DFT results

With HSE06 on r²SCAN geometries, we obtain for a Ga atom (bonded to 4 O; 3.63 Å from the defect) at interstitial H (charge -1; as H on metal; nearest metals Zn at 1.6 Å, Zn at 1.7 Å, In at 2.7 Å, In at 3.4 Å and Ga at 3.6 Å) in amorphous phase of In-Ga-Zn-O with 5:1:6 cation stoichiometry (remark: such values missed their lab check; a learned potential made the glass; usually not the lowest form at this charge; includes a lasting rearrangement of the glass; the sign means little, as η is near 1) a quadrupole coupling C_Q of ⁷¹Ga of -17.9 MHz.
Calculations on a Ga atom (bonded to 4 O; 3.66 Å from the defect) at an O vacancy holding one H (charge +1; as H on metal; the missing O was bonded to 1 In, 1 Ga and 1 Zn; nearest metals Zn at 1.7 Å, In at 2.1 Å, Ga at 2.5 Å, Ga at 3.0 Å and Zn at 3.6 Å) in amorphous phase of In-Ga-Zn-O with 2:1:1 cation stoichiometry with LAK on r²SCAN geometries (remark: such values missed their lab check; a learned potential made the glass; includes a lasting rearrangement of the glass) yield a quadrupole coupling C_Q of ⁷¹Ga of -18.6 MHz.
Calculations on a Ga atom (bonded to 5 O at 1.88 to 2.11 Å) in amorphous indium-gallium oxide (1:2 In:Ga) (defect-free, melt-quenched sample 2) with HSE06 on r²SCAN geometries (remark: such values missed their lab check; a learned potential made the glass) yield a quadrupole coupling C_Q of ⁷¹Ga of 21.2 MHz.
With HSE06 on r²SCAN geometries, we obtain for a Ga atom (bonded to 5 O at 1.83 to 2.05 Å) in glassy Ga2O3 (defect-free, melt-quenched sample 4) (remark: such values missed their lab check; a learned potential made the glass) a quadrupole coupling C_Q of ⁷¹Ga of 9.9 MHz.
With r2SCAN, we obtain for a Ga atom (bonded to 5 O; 3.49 Å from the defect) at interstitial H (charge -1; as a hydroxyl; nearest metals Zn at 2.2 Å, Zn at 2.3 Å, Ga at 2.4 Å, In at 2.7 Å and In at 3.0 Å) in glassy InGaZnO4 (remark: such values missed their lab check; a learned potential made the glass; it may ionize in a larger cell; metals trap two of the electrons, and in HSE06 such forms are almost never as stable as charge +1; includes a lasting rearrangement of the glass) a quadrupole coupling C_Q of ⁷¹Ga of 15.7 MHz and a field-gradient asymmetry η of 0.53.
Calculations on a Ga atom (neighbours O at 1.94, 1.94, 1.97 and 2.11 Å; H at 1.55 Å; nearest metal Ga at 2.88 Å; 1.55 Å from the defect) at interstitial H (charge -1; as H on metal; nearest metals Ga at 1.6 Å, Ga at 2.4 Å, Ga at 2.9 Å, Ga at 3.0 Å and Zn at 3.1 Å) in amorphous gallium-zinc oxide (5:1 Ga:Zn) with LAK on r²SCAN geometries (remark: such values missed their lab check; a learned potential made the glass; usually not the lowest form at this charge) yield a quadrupole coupling C_Q of ⁷¹Ga of -35.7 MHz and a field-gradient asymmetry η of 0.75.
Calculations on a Ga atom (bonded to 4 O at 1.79 to 1.90 Å) (the higher in coupling of 2 such) in amorphous phase of In-Ga-Zn-O with 3:2:1 cation stoichiometry (defect-free, melt-quenched sample 1) with r2SCAN (remark: such values missed their lab check; a learned potential made the glass) yield a quadrupole coupling C_Q of ⁷¹Ga of 16.8 MHz and a field-gradient asymmetry η of 0.22.
With HSE06 on r²SCAN geometries, we obtain for a Ga atom (bonded to 4 O; 2.56 Å from the defect) at interstitial H (charge -1; as a hydroxyl; nearest metals Zn at 2.4 Å, Zn at 2.5 Å, Zn at 2.6 Å, Ga at 2.6 Å and Zn at 3.0 Å) in amorphous In-Ga-Zn oxide (In:Ga:Zn = 1:3:6) (remark: such values missed their lab check; a learned potential made the glass; metals trap two of the electrons, and in HSE06 such forms are almost never as stable as charge +1; includes a lasting rearrangement of the glass) a quadrupole coupling C_Q of ⁷¹Ga of 16.7 MHz.
Calculations on a Ga atom (bonded to 4 O; 3.23 Å from the defect) at an O vacancy holding one H (charge -1; as H on metal; the missing O was bonded to 1 In, 1 Ga and 2 Zn; nearest metals Zn at 1.6 Å, In at 1.6 Å, Zn at 2.1 Å, Zn at 2.4 Å and Ga at 2.9 Å) in amorphous In-Ga-Zn oxide (In:Ga:Zn = 1:1:4) with HSE06 on r²SCAN geometries (remark: such values missed their lab check; a learned potential made the glass; it may ionize in a larger cell; metals trap two of the electrons, and in HSE06 such forms are almost never as stable as charge +1) yield a quadrupole coupling C_Q of ⁷¹Ga of -8.2 MHz.
Calculations on a Ga atom (bonded to 4 O; 2.96 Å from the defect) at an O vacancy holding two H (charge 0; as two H on metals; the missing O was bonded to 3 Ga; nearest metals Ga at 2.0 Å, Ga at 2.0 Å, Ga at 2.5 Å, Ga at 3.2 Å and Ga at 3.6 Å) in amorphous indium-gallium oxide (1:5 In:Ga) with LAK on r²SCAN geometries (remark: such values missed their lab check; a learned potential made the glass) yield a quadrupole coupling C_Q of ⁷¹Ga of 14.4 MHz.
Calculations on a Ga atom (bonded to 4 O; 2.85 Å from the defect) at interstitial H (charge +1; as a hydroxyl; nearest metals Ga at 2.3 Å, Ga at 2.3 Å, Ga at 2.5 Å, Ga at 2.9 Å and In at 3.2 Å) in amorphous indium-gallium oxide (1:1 In:Ga) with LAK on r²SCAN geometries (remark: such values missed their lab check; a learned potential made the glass) yield a quadrupole coupling C_Q of ⁷¹Ga of -16.0 MHz.
With HSE06 on r²SCAN geometries, we obtain for a Ga atom (with a share of the trapped electrons; neighbours O at 1.85, 1.87 and 1.93 Å; nearest metal Ga at 2.38 Å; 4.27 Å from the defect) at interstitial H (charge -1; as a hydroxyl; nearest metals Ga at 2.2 Å, Ga at 2.4 Å, Zn at 2.4 Å, Zn at 2.6 Å and Zn at 2.7 Å) in amorphous gallium-zinc oxide (1:1 Ga:Zn) (remark: such values missed their lab check; a learned potential made the glass; metals trap two of the electrons, and in HSE06 such forms are almost never as stable as charge +1; includes a lasting rearrangement of the glass) a quadrupole coupling C_Q of ⁷¹Ga of -27.2 MHz and a field-gradient asymmetry η of 0.26.
With r2SCAN, we obtain for a Ga atom (bonded to 4 O; 3.74 Å from the defect) at an O vacancy (charge +2; the missing O was bonded to 1 In and 3 Zn; nearest metals Zn at 2.2 Å, In at 2.3 Å, Zn at 2.5 Å, Zn at 2.5 Å and Zn at 3.4 Å) in amorphous phase of In-Ga-Zn-O with 3:1:2 cation stoichiometry (remark: such values missed their lab check; a learned potential made the glass) a quadrupole coupling C_Q of ⁷¹Ga of 16.5 MHz and a field-gradient asymmetry η of 0.77.
Calculations on a Ga atom (bonded to 4 O; 3.85 Å from the defect) at an O vacancy holding one H (charge +1; as H on metal; the missing O was bonded to 1 In and 2 Ga; nearest metals Ga at 1.8 Å, In at 2.1 Å, Ga at 2.8 Å, Ga at 3.2 Å and Ga at 3.2 Å) in amorphous phase of In-Ga-Zn-O with 1:3:2 cation stoichiometry with r2SCAN (remark: such values missed their lab check; a learned potential made the glass) yield a quadrupole coupling C_Q of ⁷¹Ga of 18.3 MHz and a field-gradient asymmetry η of 0.87.
Calculations on a Ga atom (bonded to 4 O; 2.88 Å from the defect) at an O vacancy holding one H (charge +1; as H on metal; the missing O was bonded to 1 In and 2 Ga; nearest metals Ga at 1.9 Å, In at 2.5 Å, Ga at 2.9 Å, Ga at 2.9 Å and Ga at 3.3 Å) in amorphous phase of In-Ga-Zn-O with 1:4:1 cation stoichiometry with HSE06 on r²SCAN geometries (remark: such values missed their lab check; a learned potential made the glass) yield a quadrupole coupling C_Q of ⁷¹Ga of -12.0 MHz.
With LAK on r²SCAN geometries, we obtain for a Ga atom (neighbours O at 1.84, 1.86 and 1.89 Å; H at 1.52 Å; nearest metal In at 3.05 Å; 1.52 Å from the defect) at an O vacancy holding one H (charge -1; as H on metal; the missing O was bonded to 2 In and 2 Ga; nearest metals In at 1.5 Å, Zn at 1.7 Å, In at 2.3 Å, Ga at 2.8 Å and Ga at 3.7 Å) in amorphous phase of In-Ga-Zn-O with 4:2:3 cation stoichiometry (remark: such values missed their lab check; a learned potential made the glass; metals trap two of the electrons, and in HSE06 such forms are almost never as stable as charge +1) a quadrupole coupling C_Q of ⁷¹Ga of -25.9 MHz and a field-gradient asymmetry η of 0.37.
Calculations on a Ga atom (bonded to 4 O at 1.83 to 1.89 Å) in amorphous phase of In-Ga-Zn-O with 1:1:2 cation stoichiometry (defect-free, melt-quenched sample 2) with r²SCAN with semicore states (remark: such values missed their lab check; a learned potential made the glass) yield a quadrupole coupling C_Q of ⁷¹Ga of 11.4 MHz.
With LAK on r²SCAN geometries, we obtain for a Ga atom (bonded to 4 O at 1.84 to 1.89 Å) (the lower in coupling of 2 such) in amorphous phase of In-Ga-Zn-O with 2:1:3 cation stoichiometry (defect-free, melt-quenched sample 2) (remark: such values missed their lab check; a learned potential made the glass) a quadrupole coupling C_Q of ⁷¹Ga of -10.5 MHz.